First-principles data

Crystal & Symmetry & Case & Functional & Remark & Result \\
\hline
CeZnIn & P63/mmc & - & DFT-HSE06 & doubtful: the run may have ended in a false, metastable or unconverged electronic or spin state & DOS within ~0.2 eV of E$_F$ 0.568 states/eV per atom; spin polarization near the Fermi level 25.12 %; highest spin moment of any atom 1.112 μB \\
Zr$_2$Te & Cmcm & biaxially strained by -1.5% in the (010) plane & HSEsol+SOC & - & DOS within ~0.2 eV of E$_F$ 0.416 states/eV per atom \\